| crystal | space group | case | method | remark | result |
|---|---|---|---|---|---|
| AlZn$_{3}$ | R$\bar{3}$m, #166 | - | r²SCAN+SOC | - | ΔH$_{f}$ 0.03 eV/atom |
| PdMoHf$_{2}$ | P4/mmm, #123 | - | TM | - | mean density of states in a window of roughly ±0.2 eV centred on E$_{F}$ 0.676 states/eV per atom; Fermi velocity averaged over the Fermi surface 4.170 10⁵ m/s |
| HgCd$_{5}$Se$_{4}$Te$_{2}$ | P3m1, #156 | - | SCAN0 | - | calculated direct band gap 1.282 eV |
| ferroelectric orthorhombic HfO$_{2}$ | - | -2% axial strain in the [010] direction | PET-MAD-S 1.6 (machine-learned potential) | - | strain-induced change in total energy 4.720 meV atom⁻¹; σ (uniaxial, tension positive) -6.686 GPa |
| Zn$_{2}$CdMgTe$_{4}$ | Amm2, #38 | - | GW (G0W0@r²SCAN) | - | calculated energy band gap 2.33 eV |
| Pd$_{3}$CuW$_{2}$ | Pmm2, #25 | - | DFT-r2SCAN | - | calculated energy band gap 0.00 eV |
| In4Sb3P | Cm | - | DFT-PBEsol | - | polycrystalline shear modulus in the Voigt-Reuss-Hill approximation 21.51 GPa; Hill-averaged Young's modulus 55.90 GPa; maximum zone-centre vibrational frequency of the computational cell 281.4 cm^-1; mixing enthalpy with respect to P63mc InSb and P63mc InP 36.69 meV atom⁻¹; isotropic Poisson ratio (VRH) 0.300; empirical-model Hv 3.248 GPa |
| Ni$_{2}$ZrP$_{2}$ | P$\bar{3}$m1, #164 | - | DFT-PBEsol | - | polycrystalline shear modulus in the Voigt-Reuss-Hill approximation 75.39 GPa; Hill-averaged Young's modulus 197.8 GPa; elastic stiffness c11 273.3 GPa; elastic stiffness c12 111.8 GPa; elastic stiffness c13 131.7 GPa; elastic stiffness c33 281.6 GPa |
| InAlP2 | P3m1 | -1.5% biaxial strain in the (0001) plane | DFT-r2SCAN | without LO-TO splitting | maximum zone-center phonon frequency (no LO-TO splitting) 423 cm^-1 |
| YSeI | Pmmn, #59 | -2% (001) biaxial strain | HSE06+D3 | without LO-TO splitting | maximum zone-center phonon frequency (no LO-TO splitting) 226 cm^-1 |
| IrNiMg$_{2}$ | Fm$\bar{3}$m, #225 | - | DFT-r2SCAN | - | mean atomic volume 14.2 Å³/atom |
| V$_{2}$Rb$_{2}$Br$_{5}$Cl | Amm2, #38 | - | BLYP+U | not the ground state | calculated energy band gap 2.80 eV |